ScTiTa₂C₄ in P2/m, monoclinic was studied in r²SCAN, where its average Bader charge of Sc equals 1.71 e, its average Bader charge of Ti equals 1.80 e, its average Bader charge of Ta equals 2.08 e and its average Bader charge of C equals -1.92 e. HfVSe₄ in C2/m, monoclinic was studied in r2SCAN+rVV10, where its hafnium 5d density of states at the Fermi energy per eV per hafnium atom equals 0.072, its vanadium 3d density of states at the Fermi energy per eV per vanadium atom equals 0.63 and its selenium 4p density of states at the Fermi energy per eV per selenium atom equals 0.19. PmPo in Fm-3m was studied in r2SCAN+rVV10 (remark: metallic, and in good metals electrons carry most of the heat), where its bulk modulus divided by modulus of rigidity equals 3.27, its longitudinal sound velocity equals 3.06 km/s, its shear wave velocity equals 1.43 km/s, its vm equals 1.61 km/s, its Debye temperature θD equals 149 K and its theoretical minimum κL equals 0.32 W/(m K). Within r2SCAN+U+rVV10, CeMnCl₆ in C2/m, monoclinic is found to have a mean atomic volume of 26.6 Å3/atom. nitrogen in R-3c, rhombohedral was studied in r2SCAN+rVV10, where its bulk modulus divided by modulus of rigidity equals 2.39, its longitudinal sound velocity equals 2.08 km/s, its shear wave velocity equals 1.08 km/s, its vm equals 1.21 km/s, its Debye temperature θD equals 132 K and its theoretical minimum κL equals 0.32 W/(m K). Experiment gives N2 (low-temperature form, Pa-3) a Debye temperature of 68 K (calorimetric, from low-temperature heat capacity). C₇H₈N₂O₈ in P-1, triclinic was studied in HSE, where its calculated band gap equals 4.02 eV. Within r²SCAN, LaTh5S6 in C2/m is found to have a closest Th–S contact distance of 2.85 Å and a closest La–S contact distance of 2.90 Å. NaRu₂P₂ in I4/mmm, tetragonal was studied in r²SCAN, where its density of states at the Fermi energy equals 0.47 per eV per atom.